Simulation summary

## dissociation of adsorbed H2 into 2 adsorbed H on Si-terminated TaSi2(10-12) precovered with Cl at 9.2 atoms/nm², 1.53 nm² cell
r2SCAN+rVV10//rev-vdW-DF2 results
remark: the same calculation in rev-vdW-DF2 missed its lab check on clean surfaces' barriers; the layer has a lower arrangement that the search missed; the surface itself rearranges; counts from the reactant's rearranged layer; the top may be too high, as its layer is in a higher form than the reactant's; may include a further rebuilding of the surface; the layer is metastable; getting through the layer probably has a higher barrier; the clean surface's value is doubtful; it binds differently on the clean surface
energy of the transition state less that on the clean surface, both relative to the gas: -0.23 eV

## MgZnO2 (space group 26, Pmc2₁) with an Sb concentration of 6.6×10²⁰ cm⁻³ on Mg sites (3.12% of them), ordered alloy, periodic array of neutral dopants, at the undoped r2SCAN lattice, no spin-orbit coupling
LAK on r2SCAN geometries results
remark: not checked against measurements
shift on doping of the lowest level into which the conduction band edge splits: -2.172 eV
spectral weight of the lowest level into which the conduction band edge splits: 9 %
shift on doping of the second-lowest level into which the conduction band edge splits: 0.150 eV
spectral weight of the second-lowest level into which the conduction band edge splits: 89 %

## cubic ordered In0.25Al0.75P (P-43m), Ir_Al center, an ordered alloy
G0W0@r2SCAN + r2SCAN relaxation energies results
remark: spin-orbit coupling matters here, and is left out; less sure for a partly filled d or f shell; the host's gap may be too narrow; not converged with the cell's size; not checked against measurements
transition level above valence band (+2/+1): 0.38 eV
transition level above valence band (0/-1): 1.77 eV

## 3C-SiC (space group F-43m) doped with 1.5×10²¹ cm⁻³ Pb occupying 3.12% of the C sites, periodic array of neutral dopants, at the undoped r2SCAN lattice, no spin-orbit coupling
r2SCAN results
remark: not checked against measurements; the valence band edge is ill-defined
computed mean energy of the lowest impurity band in the gap (above the valence band edge): 0.66 eV
computed bottom of the lowest impurity band in the gap (above the valence band edge): 0.49 eV
computed top of the lowest impurity band in the gap (above the valence band edge): 1.21 eV
filling of the lowest impurity band in the gap: 100 %
share on Pb of the lowest impurity band in the gap: 32 %
share on Pb's neighbors of the lowest impurity band in the gap: 22 %

## beta-silicon nitride, S_N center, 2c (on the threefold axis) N site, charge -1, no free-carrier scattering, 1e20 defects/cm³, averaged over directions
PBEsol (partly with r2SCAN force constants) + T-matrix and Boltzmann transport results
remark: the same calculation in r2SCAN missed its lab check on dopants that give free carriers; the defect's scattering is probably a little low; this method makes the pure crystal's conductivity far too high
lattice thermal conductivity at 300 K (with only the defect's force-constant change): 92.2 W/(m K)

## zincblende indium phosphide, Pt_i center, neutral, 1e20 defects/cm³
r2SCAN + T-matrix and Boltzmann transport results
remark: this method missed its lab check; rough, as an atom is too loosely held to be harmonic
lattice thermal conductivity at 300 K (with only the defect's force-constant change, as if it had no mass): 13.5 W/(m K)

## monoclinic ZrO2 (P21/c), F on O's site next to interstitial F, charge -1, spin 1/2, on the O site with 3 Zr at a mean 2.09 Å, about C1 symmetry, nucleus: Zr with 7 O at 2.05 to 2.21 Å, 4.08 Å from the atom with the most spin
HSE06 results
remark: hardly checked against measurements for such a metal; the orbital term is left out, and may be large; the isotropic part lacks core polarization
axial ⁹¹Zr hyperfine coupling b (A∥ = a + 2b): 0.55 MHz

## elementary step NH* + O* -> OH* + N* on the Si-terminated HfSi(210) surface (axes b < c < a)
r2SCAN+rVV10//rev-vdW-DF2 results
remark: the same calculation in rev-vdW-DF2 missed its lab check
activation barrier from the separately adsorbed reactants: 1.92 eV

## water-induced In–O bond scission in aqueous InCl2(H2O)-OIn(OH)2(H2O) (a molecular model of In2O3), 3 further explicit waters, in pure water, hydrolysis
PBE0-D3(BJ)/SMD//B3LYP-D4 results
remark: this method missed its lab check; the metal has fewer neighbors than in many solids, so may react far more easily than its film; the metal may hold too few waters; ωB97M-V's barriers on metals are below measured ones; forms with a further bridge, which can be much lower, were left out
Gibbs energy barrier at 25 °C (largest rise from the reactants or any minimum reached first): 39.6 kJ/mol
log10 of the Eyring rate per bond in s⁻¹ (25 °C, in pure water): 5.8

## P substituting for Ni at the (111) twin boundary in MnP-type NiSi, 2.63 solute atoms per nm²
LAK + Landauer transport results
remark: the same calculation in r2SCAN missed its lab check on pure metals' clean boundaries; may not be converged
specific resistance added to the clean boundary's: 0.050 fΩ m²
specific resistance: 1.68 fΩ m²
mean electron reflection probability: 50.5 %
Landauer conductance per area: 0.3007 ×10¹⁵ S/m²

## decomposition of surface-bound Al(CH2CHCH2)(CH3)2 to surface-bound Al(CH3)2 and CH2CHCH2 on aluminum-terminated Ni2Al3(10-11)
harmonic transition-state theory on r2SCAN+rVV10//rev-vdW-DF2 results
remark: the same calculation in rev-vdW-DF2 missed its lab check on barriers
log10 of the forward rate constant in s⁻¹ (200 °C): 10.6
log10 of the forward rate constant in s⁻¹ (300 °C): 11.1
log10 of the forward rate constant in s⁻¹ (400 °C): 11.5
log10 of the backward rate constant in s⁻¹ (300 °C, per site at unit coverages): 8.1
log10 of the reaction probability per collision from the gas (300 °C): 0.0

## (10-10) surface of GaN, capped with one OH per top-layer Ga and one H per top-layer N, in which 4.1 OH per nm² have been replaced by Br, 0.99 nm² cell
HSE06//r2SCAN+rVV10 results
highest occupied level of the slab's upper half (relative to vacuum): -7.10 eV
lowest unoccupied level of the slab's upper half (relative to vacuum): -4.03 eV

## amorphous GaZnO_x (Ga/Zn = 5/1), O atom (bonded to 3 Ga; 2.65 Å from the defect) at an O vacancy with one H 2.9 Å away (charge -1; as H on metal; the missing O was bonded to 3 Ga; the metals nearest to the vacant site are Ga at 1.5 Å, Ga at 1.6 Å, Ga at 2.1 Å, Ga at 3.1 Å and Ga at 3.5 Å)
r2SCAN results
remark: such values missed their lab check; a learned potential made the glass; metals trap two of the electrons
quadrupole coupling C_Q of ¹⁷O: 6.35 MHz
field-gradient asymmetry η: 0.30

## BN (F-43m), Co on B's site, charge +1, spin 1/2, about Cs symmetry, nucleus: N with 3 B at 1.52 to 1.56 Å and 1 Co at 1.74 Å, 1.74 Å from the atom with the most spin
HSE06 results
isotropic ¹⁴N hyperfine coupling a: 10.8 MHz
axial ¹⁴N hyperfine coupling b (A∥ = a + 2b): 8.14 MHz
quadrupole coupling eQVzz/h of ¹⁴N: -0.78 MHz
field-gradient asymmetry η: 0.45
net spin on the atom (in its Voronoi cell): 0.115 electrons
net s spin on the atom (in its PAW sphere): 0.005 electrons

## HfZrO4 (Pc), N on O's site next to N on O's site, an ordered alloy, in its lowest form at each charge
HSE06 results
remark: the supercell may bias an open shell's anisotropy; not checked against measurements
change in formation energy at a hydrostatic volume change of -1.5% (charge +1, Fermi level at the valence band top): 112 meV
change in formation energy at a hydrostatic volume change of +1.5% (charge +1, Fermi level at the valence band top): -115 meV
change in formation energy at -2% biaxial strain in the (001) plane (charge +1, Fermi level at the valence band top): 117 meV
change in formation energy at +2% biaxial strain in the (001) plane (charge +1, Fermi level at the valence band top): -130 meV
change in formation energy at -1% strain under uniaxial stress along [100] (charge +1, Fermi level at the valence band top): -17 meV
change in formation energy at +1% strain under uniaxial stress along [100] (charge +1, Fermi level at the valence band top): 15 meV

## bixbyite yttrium oxide, Bi_Y center, on the Y site with 6 O neighbours at a mean 2.28 Å, net spin 1 μB at charge -3 and 0 μB at charge -4
HISS results
remark: one charge is never the lowest (negative U); it has rearranged away from the named sites; the same atoms are lower as another defect; this method missed its lab check
transition level above valence band (-3/-4): 5.85 eV
transition level below conduction band (-3/-4): 0.57 eV

## otherwise clean Ge(001)-(2×1) surface, reaction SiCl3* → SiCl2* + Cl* (decomposition of an adsorbed fragment; the group's Cl moves to a surface Ge atom that is two bonds from its site, and its Si atom bonds to a surface Ge atom that is two bonds from its site) at the two atoms of one dimer (Ge-SiCl3 and Ge-Cl), 2.56 nm² cell
rev-vdW-DF2//r2SCAN+rVV10 results
remark: not checked against measurements; a state with two lone dangling bonds may have a lower, spin-polarized form
reaction energy: 0.65 eV

## Si adatom on V(110)
transition-state theory on r2SCAN+rVV10 with PBEsol's prefactor results
remark: this method missed its lab check on barriers; the slab's magnetism may be an artefact
rate per path of hopping in the easiest direction (25 °C): 3.1e+06 s⁻¹
rate per path of hopping in the easiest direction (100 °C): 5.5e+07 s⁻¹
rate per path of hopping in the easiest direction (250 °C): 1.5e+09 s⁻¹
rate per path of hopping in the easiest direction (400 °C): 9.1e+09 s⁻¹

## aqueous conversion of [Bi(C2H6NO)(C2H8NO)(H2O)4]³⁺ (distorted pentagonal bipyramidal, singlet, ligand bound by 1 alcohol O, 1 alcohol OH and 1 amine N, protonated at amine N and coordinated alcohol O) to [Bi(C2H7NO)2(H2O)5]³⁺ (pentagonal bipyramidal, singlet, ligand bound by 1 alcohol O and 1 amine N, protonated at alcohol O and amine N), balanced by liquid water; ligand, in any protonation state: ethanolamine
ωB97M-V/SMD//B3LYP-D4 with no outer waters results
remark: not checked against measurements
standard Gibbs energy change at 25 °C: 27.3 kJ/mol

## amorphous In2O3, random O atom, defect-free
r2SCAN with a full core hole results
remark: such values missed their lab check; a learned potential made the glass
onset of the O K-edge absorption (where the cross-section reaches 0.25 Mb, with 1 eV broadening, calibrated to ZnO's measured peak, mean over 56 sites): 531.54 eV
onset of the O K-edge absorption (where the cross-section reaches 0.25 Mb, with 1 eV broadening, calibrated to ZnO's measured peak, lowest of 56 sites): 531.03 eV
onset of the O K-edge absorption (where the cross-section reaches 0.25 Mb, with 1 eV broadening, calibrated to ZnO's measured peak, highest of 56 sites): 532.16 eV
scatter (1σ) of the onset of the O K-edge absorption (over 56 sites): 0.29 eV
onset of the O K-edge absorption (where the cross-section reaches 0.25 Mb, with 1 eV broadening, calibrated to ZnO's measured peak, mean over the 19 sites where it's bonded to 3 In): 531.30 eV
onset of the O K-edge absorption (where the cross-section reaches 0.25 Mb, with 1 eV broadening, calibrated to ZnO's measured peak, mean over the 37 sites where it's bonded to 4 In): 531.66 eV

## hydroxylated α-cristobalite SiO2(101) (single silanols, 4.9 OH/nm²), band of the Si-O stretch of OH bonded to Si (2 modes per cell) at the reacting site before the step Hf-O-H* + GaMe3 → Hf-O-GaMe2* + CH4 (earlier: HfCl4 binds at O-H and loses Cl as HCl, then H2O replaces the grafted group's Cl with OH, releasing HCl (three times)), 1.6 nm² cell
PBEsol results
remark: such values missed their lab check in r2SCAN+rVV10
harmonic wavenumber (intensity-weighted mean): 942 cm-1

## SiO2/GaN stack with interfaces on the polar GaN faces, N atom (bonded to 4 Ga at 1.86 to 1.99 Å; 3.1 Å from the defect's centre; 1.4 Å into the GaN from the interface at the Ga face (0001) of GaN) at an N vacancy (charge +3; 3.9 Å into the GaN from the interface at the Ga face (0001) of GaN) in a stack
PBEsol ΔSCF on HSE06 geometries results
remark: atoms' shifts narrowly missed their lab check; one small model of the interface; an unsure alignment
core-level N 1s binding-energy shift (relative to the mean line inside the GaN without the defect): 1.20 eV
initial-state part of the N 1s shift (relative to the mean line inside the GaN without the defect): 1.31 eV
final-state (screening) part of the N 1s shift (relative to the mean line inside the GaN without the defect): -0.11 eV

## hydroxylated monoclinic HfO2(001), with 7.6 bridging OH per nm², reaction O-H* + O-Si(SiCl3)Cl2* → (O)2Si(SiCl3)Cl* + HCl (later ligand exchange; following O-H* + Si2Cl6 → O-Si(SiCl3)Cl2* + HCl; the grafted Si is bonded to two O and one OH of the surface; SiCl3 = trichlorosilyl), 1.06 nm² cell
r2SCAN+rVV10 results
remark: this method missed its lab check on barriers; the products lie above the transition state; the saddle covers only part of the step; the saddle may be that of another motion
activation barrier: 1.29 eV

## cubic nickel disilicide (Fm-3m), ruthenium diffusion by exchange with a vacancy, on Ni's site, paired with a vacancy of Ni
PBEsol on r2SCAN geometries results
remark: the same calculation in r2SCAN missed its lab check; an upper bound
activation energy of diffusion at a fixed vacancy concentration: 3.98 eV